DFT results

crystal, symmetry, functional, shear modulus of elasticity [GPa], elastic modulus [GPa], experiment
Ni20Al3B6, "Fm-3m, cubic", r2SCAN, 100, 263, -
Pb2Ti3O8, "C2/m, monoclinic", r2SCAN, 38, 97, -
perovskite HoVO3, -, r2SCAN+U+rVV10, 93, 244, -
InSbSi2Te6, P312, r2SCAN+rVV10, 14, 35, -
Bi3SbSe6, "R-3m, rhombohedral", r2SCAN+rVV10, 21, 52, -
CuInTeS, "I212121, orthorhombic", r2SCAN, 23, 62, -
KPd4Se2, "Cmmm, orthorhombic", r2SCAN, 18, 47, -
CuBe15O16, Cm, r2SCAN, 140, 346, -
ScNb2Al4, "I4/mmm, tetragonal", PBEsol, 80, 196, -
MnPd2Cu5, "Pbam, orthorhombic", r2SCAN, 61, 161, -
K2NaCl3, "P-3m1, trigonal", r2SCAN, 12, 29, -
ZrGe2O6, "P-31m, trigonal", r2SCAN+rVV10, 127, 324, -
Sc8CN3, R-3m, r2SCAN, 61, 152, -
Ni2Be, "I4/mmm, tetragonal", PBEsol, 104, 268, -
Mg2Cr3O8, "P63mc, hexagonal", r2SCAN+U, 72, 187, -
Sr5CaO6, "C2/m, monoclinic", r2SCAN, 62, 153, -
Mg6HfO8, "Fm-3m, cubic", r2SCAN, 100, 241, -
Cs4CaF6, R-3c, r2SCAN+rVV10, 13, 35, -
Cs2TiW3O12, "R-3m, rhombohedral", r2SCAN, 96, 231, -
SrMg2F6, P-31m, r2SCAN, 34, 87, -
PtS, "P42/m, tetragonal", r2SCAN, 56, 150, -
K2PdS2, "Immm, orthorhombic", r2SCAN+rVV10, 22, 55, -
Ga2VO4, "P4122, tetragonal", r2SCAN+U, 83, 220, -
beta′-MoO3, -, r2SCAN, 42, 89, -
Ti6O, "P-31m, trigonal", r2SCAN+rVV10, 71, 183, -
RbTiSe2, "R-3m, rhombohedral", r2SCAN+rVV10, 30, 75, -
LaMgNi2, "Pmma, orthorhombic", PBEsol, 25, 67, -
Ag2OsBr6, "R-3, rhombohedral", r2SCAN+rVV10, 9, 25, -
ScPt2In2, "P-3m1, trigonal", r2SCAN, 51, 135, -
Sr4AlTaO8, Cmmm, r2SCAN, 80, 202, -
Y2SbS, "Pnma, orthorhombic", r2SCAN, 46, 115, -
Fe23O25, "P-1, triclinic", r2SCAN+U, 68, 179, "Fe0.92O (alloy, rock salt, Fm-3m): shear modulus 46.1 GPa (298 K, Hill average of single-crystal constants, resonance)"